Calculated properties

Task: estimate the r²SCAN+D3(BJ)-ATM result for the (010) surface of Ga2AlAsSe3 (space group Cm) (7.7 Å film) (remark: doubtful: the cells may differ in a second way, such as a distortion that only some of them made, so their differences needn't come from the stated change).
Answer: electron affinity 4.03 eV

Task: estimate the rVV10 result for a two-dimensional (2D) nanosheet of MnRuSe₂ (space group No. 115) (4 monolayers).
Answer: density of states within about 0.2 eV of the Fermi level 0.557 states/eV per atom, spin polarisation near the Fermi level -4.93 % and largest spin moment on one atom 2.639 μB

Q: What does TM give for an In dopant on a Mn site in L12 MnNi₃ (1 out of 8) (remark: doubtful: it includes the strain energy of another functional's geometry)?
A: The substitution energy is 0.26 eV.

Task: estimate the DFT-r2SCAN result for Al₃CuGe₂In₃ (space group No. 189).
Answer: reflectance at 589 nm 79.70 %, refractive index at 589 nm 2.794, extinction coefficient at 589 nm 6.377, refractive index at 193 nm 0.330 and extinction coefficient at 193 nm 2.233

Q: What does DFT-PBEsol give for a neutral Ba vacancy defect in Ba₄Pd₃ (space group No. 220) (28-atom supercell)?
A: The density of states within about 0.4 eV of the Fermi level is 0.487 states/eV per atom.

Q: What does HSE12s give for a Si dopant on an Al site in Al₂CuRh₃ (space group No. 123) (1 out of 8)?
A: The density of states within about 0.4 eV of the Fermi level is 0.294 states/eV per atom.

Task: estimate the PET-OMAD-S (machine-learned potential) result for Ag₂Au₃CuIn₄Sn₂ (space group No. 42).
Answer: volume 21.8 Å³ per atom

Task: estimate the MACE-MPA-0 (machine-learned potential) result for Al₄Ni₂TaTi (space group No. 25).
Answer: formation energy -0.34 eV per atom

Task: estimate the DFT-HSE06 result for a thin film exposing the (111) face of CeO₂ (~9 Å thick, outermost O replaced by Se).
Answer: electron affinity 6.11 eV

Task: estimate the HISS result for the (010) Au₃La₃Mg₂Sn surface (space group No. 38) (6.5 Å thick film) (remark: doubtful: it includes the strain energy of another functional's geometry).
Answer: surface energy 1.13 J/m²

Q: What does DFT (LDA) give for the (010) surface of Al2GaPAs2 (space group Imm2) (11.9 Å film)?
A: The computed smallest direct gap is 1.556 eV.

Q: What does optPBE-vdW give for La₄MnOS₆ (space group No. 186) (remark: not the ground state)?
A: The computed widest gap near the Fermi level is 1.174 eV and the computed gap between filled and empty levels is 1.174 eV.

Task: estimate the PET-OMat-S+D3(BJ) (machine-learned potential) result for I substituting for Te (site 3 of 3) in Cd4ZnSe2Te3 (space group C2) (1 in 9).
Answer: substitution energy 0.06 eV

Task: estimate the r²SCAN+D3(BJ)-ATM result for the (001) SnTe₄Y₂ surface (space group No. 12) (20.3 Å thick film).
Answer: electron affinity 4.50 eV

Q: What does DFT-PBEsol give for theta-NTa?
A: The density of states within about 0.4 eV of the Fermi level is 0.068 states/eV per atom.

Task: estimate the DFT-HSE06 result for a neutral C vacancy (site 1 of 2) in SnGe13C2 (space group Cm) (48-atom cell).
Answer: density of states within about 0.4 eV of the Fermi level 0.137 states/eV per atom

Task: estimate the LAK result for Ge₃NiRu₃Zr₂ (space group No. 38).
Answer: density of states within about 0.4 eV of the Fermi level 0.597 states/eV per atom

Task: estimate the DFT-r2SCAN result for a neutral Na vacancy defect (site 2 of 2) in Br₆MnNa₂Pb (space group No. 146) (30-atom supercell, elemental reference states).
Answer: formation energy 3.90 eV

Task: estimate the r²SCAN+SOC result for Se substituting for As in InB3P2As2 (space group Amm2) (1 in 18).
Answer: density of states within about 0.4 eV of the Fermi level 0.116 states/eV per atom

Task: estimate the PET-MAD-S 1.6+D3(BJ) (machine-learned potential) result for S₃TeW₂ (space group No. 12).
Answer: bulk modulus 50 GPa

Task: estimate the DFT-PBEsol result for a thin film exposing the (100) face of Fe₄Ni₅Pd₄ (~9 Å thick, indexed on the ordered crystal's axes, outermost Fe replaced by Co).
Answer: work function 4.72 eV

Q: What does rev-vdW-DF2 give for a Cu dopant on a Ni site in NiSi₃Sr₂ (space group No. 25) (1 out of 4)?
A: The density of states within about 0.4 eV of the Fermi level is 0.404 states/eV per atom.

Q: What does DFT-r2SCAN give for a neutral N vacancy defect (next to 6 Sc) in GaIn₂N₆Sc₃ (space group No. 164) (36-atom supercell, elemental reference states)?
A: The formation energy is 4.25 eV.

Q: What does HSE06+D3(BJ) give for NdTe₃ (space group No. 63)?
A: The computed band gap is 0.00 eV.

Q: What does DFT-PBEsol give for Sn2Ge9Si5 (space group Cm)?
A: The density of states within about 0.4 eV of the Fermi level is 0.100 states/eV per atom.

Q: What does DFT-HSE06 give for ScAuIn (space group P63/mmc)?
A: The computed band gap is 0.00 eV.

Task: estimate the DFT-PBEsol result for the (100) Ga₂In₃Sn₂ surface (space group No. 12) (15.3 Å thick film).
Answer: work function 4.00 eV

Q: What does DFT (LDA) give for the (101) Li₄SSe surface (space group No. 123) (10.0 Å thick film)?
A: The ionization energy is 4.75 eV.

Task: estimate the HSEsol result for the (100) C₅Ta₂Zr₃ surface (space group No. 12) (9.3 Å thick film).
Answer: computed band gap 0.00 eV

Task: estimate the DFT-HSE06 result for the (111) H₆Na₂Pd surface (space group No. 225) (4.2 Å thick film).
Answer: distance between the film's outermost nuclei 1.917 Å and shortest distance between two atoms 1.621 Å

Task: estimate the DFT-HSE06 result for a neutral N vacancy in PNO (space group I212121) (48-atom cell).
Answer: mean outward shift of the defect site's first shell of neighbours -0.018 Å and largest shift of a host atom 0.094 Å

Q: What does DFT-PBEsol give for a thin film exposing the (100) face of Ga₅Mn₂ (slab thickness of about 9 Å)?
A: The magnetic moment is 0.67 μB per atom.